| compound | case | functional | remark | result |
|---|---|---|---|---|
| reactant complex of the gas-phase silylation Ni(acac)2 + Si2H6 → Ni(SiH3)(acac) + SiH3OC(CH3)(CHC(CH3)(O)) | triplet; acac: acetylacetonate | ωB97X-D3(BJ) | - | Ni-O distance (bond that the reaction breaks) 1.94 Å; Ni-O Mayer bond order (bond that the reaction breaks) 1.00; Si-Si distance (bond that the reaction breaks) 2.32 Å; Si-Si Mayer bond order (bond that the reaction breaks) 0.93; Ni-Si distance (bond that the reaction forms) 3.07 Å; Ni-Si Mayer bond order (bond that the reaction forms) 0.12 |
| gaseous Ni(dmamp)⁻ | triplet, anion of: (1-dimethylamino-2-methyl-2-propoxo)nickel | ωB97X-D3(BJ) | a ground state's spin is unsure | Ni-O distance 1.948 Å; Ni-N distance 2.157 Å; N-Ni-O angle 86 degrees |